First-principles data

Nb1 O6 Sr2 Ti1 [P4/mmm, no. 123], +3% biaxial strain in (110), no Poisson relaxation by PBEsol => strain-induced change in total energy 26.94 meV atom⁻¹, average in-plane normal stress (+ tensile, − compressive) 11.11 GPa
ordered Sc0.5Ga0.5N [P3m1, no. 156], +3% biaxial strain in (11-20), no Poisson relaxation by PET-OMAD-S (machine-learned potential) => strain-induced change in total energy 23.59 meV atom⁻¹, average in-plane normal stress (+ tensile, − compressive) 9.315 GPa
ordered Mg0.5Zn0.5O [P3m1, no. 156], uniaxial [0001] strain of +2% by PBE => strain-induced change in total energy 1.659 meV atom⁻¹, longitudinal stress in uniaxial tension (+) or compression (−) 2.168 GPa
Mo2S3Se, sheet, +1.5% uniaxial strain along a shortest lattice vector by Stillinger-Weber (force field) => strain-induced change in total energy 1.913 meV atom⁻¹, σ_2D (uniaxial, tensile positive) 1.393 N/m
Mg1 Nb2 O9 Sr3 [P-3m1, no. 164], +1% [11-20] uniaxial strain, lateral dimensions fixed by WC (remark: doubtful: it includes the strain energy of another functional's geometry) => strain-induced change in total energy 3.784 meV atom⁻¹
In1 P1, biaxially strained by +2% in the (001) plane by GFN1-xTB (tight binding) => strain-induced change in total energy 5.024 meV atom⁻¹, average in-plane normal stress (+ tensile, − compressive) 1.504 GPa
Co1 Fe4 Pt5 [P4/mmm, no. 123], uniaxial [100] strain of -0.75% by PBEsol (remark: doubtful) => strain-induced change in total energy 0.913 meV atom⁻¹
Mo3 Ta2 W2 [C2/m, no. 12], biaxially strained by -2.4% in the (001) plane by PET-OMat-S (machine-learned potential) => strain-induced change in total energy 20.79 meV atom⁻¹, average in-plane normal stress (+ tensile, − compressive) -8.778 GPa
CdI2-type HfSe2, uniaxial [11-20] strain of -1.5% by PBE+D3(BJ) => strain-induced change in total energy 2.258 meV atom⁻¹, longitudinal stress in uniaxial tension (+) or compression (−) -1.787 GPa
Co2GeSi [P21], +1.5% uniaxial strain along [100] by CHGNet 0.3.0 (machine-learned potential) => strain-induced change in total energy 0.549 meV atom⁻¹, longitudinal stress in uniaxial tension (+) or compression (−) 0.897 GPa
Fe1 Na1 O2 [C2/m, no. 12], biaxially strained by +1% in the (100) plane by SevenNet-0+D3(BJ) (machine-learned potential) => strain-induced change in total energy 1.366 meV atom⁻¹, average in-plane normal stress (+ tensile, − compressive) 2.013 GPa
YScN2 [C2/m], +0.8% uniaxial strain along [100] by SevenNet-0 (machine-learned potential) => strain-induced change in total energy 0.689 meV atom⁻¹, longitudinal stress in uniaxial tension (+) or compression (−) 2.099 GPa
Ba2 O1 S1 [R-3m, no. 166], biaxially strained by +2% in the (0001) plane by LDA => strain-induced change in total energy 5.804 meV atom⁻¹, average in-plane normal stress (+ tensile, − compressive) 1.903 GPa
Cr1 O4 V1 [Cmmm, no. 65], uniaxial [001] strain of -2% by SevenNet-l3i5 (machine-learned potential) => strain-induced change in total energy 3.403 meV atom⁻¹, longitudinal stress in uniaxial tension (+) or compression (−) -5.415 GPa
MnFe5Co [Cm], +1% biaxial strain in the (100) plane by MEAM (force field) => strain-induced change in total energy 2.661 meV atom⁻¹, average in-plane normal stress (+ tensile, − compressive) 3.570 GPa
C1 Hf1 N1 Nb1 [R3m, no. 160], +4.5% biaxial strain in (0001), no Poisson relaxation by PET-MAD-S 1.6 (machine-learned potential) => strain-induced change in total energy 74.61 meV atom⁻¹, average in-plane normal stress (+ tensile, − compressive) 21.31 GPa
C1 In2 Te1 [R3m, no. 160], biaxially strained by +1% in the (0001) plane by PET-MAD-S 1.6 (machine-learned potential) => strain-induced change in total energy 1.913 meV atom⁻¹, average in-plane normal stress (+ tensile, − compressive) 1.232 GPa
Ge1 O4 Pb1 Sr1 [P212121, no. 19], biaxially strained by +0.75% in the (010) plane by PBE => strain-induced change in total energy 0.553 meV atom⁻¹, average in-plane normal stress (+ tensile, − compressive) 0.948 GPa
In1 O6 Sc3 [R3, no. 146], biaxially strained by +2% in the (0001) plane by PET-OMAD-S+D3(BJ) (machine-learned potential) => strain-induced change in total energy 10.09 meV atom⁻¹, average in-plane normal stress (+ tensile, − compressive) 6.867 GPa
Ge3 Si2 Sn1 [P3m1, no. 156], +2% [0001] uniaxial strain, lateral dimensions fixed by GFN1-xTB (tight binding) => strain-induced change in total energy 3.840 meV atom⁻¹, longitudinal stress in uniaxial tension (+) or compression (−) 2.443 GPa
Ni1 Si1 [Pmmn, no. 59], uniaxial [010] strain of +1.2% by PET-OMat-S (machine-learned potential) => strain-induced change in total energy 0.417 meV atom⁻¹, longitudinal stress in uniaxial tension (+) or compression (−) 1.123 GPa
LuAl3O6 [R3], +1.5% biaxial strain in the (11-20) plane by PBE => strain-induced change in total energy 4.211 meV atom⁻¹, average in-plane normal stress (+ tensile, − compressive) 4.667 GPa
α-Si3N4 [P31c, no. 159], biaxially strained by +2% in the (0001) plane by MACE-MPA-0 (machine-learned potential) => strain-induced change in total energy 12.52 meV atom⁻¹, average in-plane normal stress (+ tensile, − compressive) 9.252 GPa
ordered AlP0.25As0.75 [Amm2, no. 38], biaxially strained by -1.6% in the (001) plane by PBEsol => strain-induced change in total energy 4.161 meV atom⁻¹, average in-plane normal stress (+ tensile, − compressive) -1.880 GPa
SrAl2HfO6 [Imm2], -3% uniaxial strain along [100] by SevenNet-0+D3(BJ) (machine-learned potential) => strain-induced change in total energy 7.653 meV atom⁻¹, longitudinal stress in uniaxial tension (+) or compression (−) -8.066 GPa
C1 N1 Ti2 [R-3m, no. 166], biaxially strained by -2% in the (0001) plane by CHGNet 0.3.0 (machine-learned potential) => strain-induced change in total energy 9.024 meV atom⁻¹, average in-plane normal stress (+ tensile, − compressive) -7.376 GPa
Ge2SiN4 [Pm], +2% uniaxial strain along [010], other dimensions held by PET-OMAD-S (machine-learned potential) => strain-induced change in total energy 5.938 meV atom⁻¹, longitudinal stress in uniaxial tension (+) or compression (−) 8.067 GPa
Sn2SiGeO8 [Pmmm], +0.5% uniaxial strain along [100] by PET-MAD-S 1.6+D3(BJ) (machine-learned potential) => strain-induced change in total energy 0.299 meV atom⁻¹, longitudinal stress in uniaxial tension (+) or compression (−) 1.847 GPa
In3GaSb4 [P3m1], +4.5% biaxial strain in the (0001) plane by PET-MAD-S 1.6 (machine-learned potential) => strain-induced change in total energy 37.04 meV atom⁻¹, average in-plane normal stress (+ tensile, − compressive) 3.670 GPa
Cd1 O3 Zn2 [Cmc21, no. 36], biaxially strained by +2% in the (001) plane by MACE-MPA-0 (machine-learned potential) => strain-induced change in total energy 5.393 meV atom⁻¹, average in-plane normal stress (+ tensile, − compressive) 3.089 GPa
ordered Ge0.625Si0.375 [R3m, no. 160], biaxially strained by -1.5% in the (0001) plane by GFN1-xTB (tight binding) => strain-induced change in total energy 5.317 meV atom⁻¹, average in-plane normal stress (+ tensile, − compressive) -2.477 GPa
ordered Ga0.5AlIn0.5O3 [R3, no. 146], shear strain of +0.75% between the [1-100] and [0001] directions by PBEsol => strain-induced change in total energy 0.155 meV atom⁻¹, shearing stress (τ) 0.683 GPa